Simulation summary

TiSi (Pnma), Br interstitial migration, ground state Br on a Si site with the Si kicked out, highest saddle point for migration along [010], Br coordinated by 2 Si and 4 Ti, host Ti displaced from lattice sites
functional: r2SCAN
d_min(Br-Si): 2.19 angstrom
d_min(Br-Ti): 2.25 angstrom
off-center displacement of Br from the vacancy at the nearest ideal Ti site: 1.49 angstrom
jump length of Br: 2.55 angstrom